the reaction OH* → H* + O* on Al-terminated RuAl(100); rev-vdW-DF2 (remark: this method missed its lab check); forward barrier Ea,fwd, referenced to the adsorbed reactant 0.96 eV
Mo(PhEt)2 adsorbed on Mo(111), PhEt: ethylbenzene; optB88-vdW//rev-vdW-DF2 (remark: the same calculation in rev-vdW-DF2 missed its lab check; some starts fell apart, so it may be short-lived); adsorption energy E_ads (negative = bound) -2.11 eV; formation energy relative to Mo(s), CH₄(g) and H₂(g) 14.15 eV